GaAlSb$_{2}$ (P$\bar{4}$m2)
functional: DFT-PBE
mixing enthalpy with respect to F$\bar{4}$3m GaSb and F$\bar{4}$3m AlSb: 3.158 meV per atom